{"compound": "non-crystalline Si–B–O–N (31 at.% Si, 3.4 at.% B, 62.3 at.% O and 3.3 at.% N)", "method": "r2SCAN+rVV10", "remark": "a learned potential made the glass", "longitudinal speed of sound [km/s]": 6.22, "transverse speed of sound [km/s]": 3.72}
{"compound": "amorphous Al80B20 oxynitride with 24% N", "method": "r2SCAN+rVV10", "remark": "a learned potential made the glass", "longitudinal speed of sound [km/s]": 8.07, "transverse speed of sound [km/s]": 4.42}
{"compound": "amorphous Si59Na33B8 oxide", "method": "r2SCAN+rVV10", "remark": "a learned potential made the glass", "longitudinal speed of sound [km/s]": 4.90, "transverse speed of sound [km/s]": 2.87}
{"compound": "non-crystalline Si–Ca–B–O–N (26.9 at.% Si, 9.2 at.% Ca, 2.3 at.% B, 51.7 at.% O and 9.9 at.% N)", "method": "r2SCAN+rVV10", "remark": "a learned potential made the glass", "longitudinal speed of sound [km/s]": 6.05, "transverse speed of sound [km/s]": 3.42}
{"compound": "non-crystalline Si–Ca–B–Al–O–N (16.4 at.% Si, 10 at.% Ca, 7.6 at.% B, 6 at.% Al, 54.1 at.% O and 6 at.% N)", "method": "r2SCAN+rVV10", "remark": "a learned potential made the glass", "longitudinal speed of sound [km/s]": 5.81, "transverse speed of sound [km/s]": 3.23}
{"compound": "non-crystalline Si–Zr–B–O (25.1 at.% Si, 5.4 at.% Zr, 3.4 at.% B and 66.1 at.% O)", "method": "r2SCAN+rVV10", "remark": "a learned potential made the glass", "longitudinal speed of sound [km/s]": 4.98, "transverse speed of sound [km/s]": 2.96}